Simulation summary

cubic BaF₂(110)/α-SrTa₂O₆(001) heterojunction / r2SCAN+rVV10 with HSE06 band edges / valence band step from SrTa₂O₆ to BaF₂: -2.17 eV / conduction band step from SrTa₂O₆ to BaF₂: 1.86 eV
cubic KCl(100)/cubic GaAs(110) heterojunction / r2SCAN+rVV10 with HSE06 band edges / valence band step from GaAs to KCl: -2.94 eV / conduction band step from GaAs to KCl: 2.35 eV
cubic CaO(100)/cubic GaN(110) heterojunction / r2SCAN+rVV10 with HSE06 band edges / valence band step from GaN to CaO: -0.647 eV / conduction band step from GaN to CaO: 1.66 eV [expt.: the interface of GaN with CaO: valence band offset 1 eV (GaN's edge is the higher, film, XPS), conduction band offset 2.5 eV (CaO's edge is the higher, film, XPS)]
tetragonal GeO₂(110)/cubic InP(110) heterojunction / r2SCAN+rVV10 with HSE06 band edges / valence band step from InP to GeO₂: -1.98 eV / conduction band step from InP to GeO₂: 0.389 eV
SiO₂(001) (I-42d)/monoclinic YTaO₄(11-1) heterojunction / r2SCAN+rVV10 with HSE06 band edges / valence band step from YTaO₄ to SiO₂: -0.889 eV / conduction band step from YTaO₄ to SiO₂: 1.31 eV
cubic SrF₂(110)/cubic SiGe(110) heterojunction / r2SCAN+rVV10 with HSE06 band edges / valence band step from SiGe to SrF₂: -7.33 eV / conduction band step from SiGe to SrF₂: 0.733 eV
cubic NaCl(100)/mullite-type Bi₂Al₄O₉(001) heterojunction / r2SCAN+rVV10 with HSE06 band edges / valence band step from Bi₂Al₄O₉ to NaCl: -1.43 eV / conduction band step from Bi₂Al₄O₉ to NaCl: 1.40 eV
cubic NaF(100)/monoclinic Zn₃Mo₂O₉(101) heterojunction, lattice match 2 / r2SCAN+rVV10 with HSE06 band edges / valence band step from Zn₃Mo₂O₉ to NaF: -1.47 eV / conduction band step from Zn₃Mo₂O₉ to NaF: 2.96 eV
P-3m1 MgI2(0001) on P42/nmc ZrO2(101) / r2SCAN+rVV10 with HSE06 band edges / valence band step from ZrO₂ to MgI₂: 1.34 eV / conduction band step from ZrO₂ to MgI₂: -0.216 eV
cubic LiCl(100)/tetragonal InGaAs₂(001) [zincblende (100)] heterojunction / r2SCAN+rVV10 with HSE06 band edges / valence band step from InGaAs₂ to LiCl: -3.88 eV / conduction band step from InGaAs₂ to LiCl: 3.46 eV
hexagonal PbI₂(0001) [4H polytype]/rhombohedral KErTe₂(0001) heterojunction / r2SCAN+rVV10 with HSE06 band edges (remark: 4f levels left out) / valence band step from KErTe₂ to PbI₂: -3.27 eV / conduction band step from KErTe₂ to PbI₂: -2.72 eV
cubic SrF₂(111)/scheelite-type HfGeO₄(001) heterojunction / r2SCAN+rVV10 with HSE06 band edges / valence band step from HfGeO₄ to SrF₂: -2.14 eV / conduction band step from HfGeO₄ to SrF₂: 0.687 eV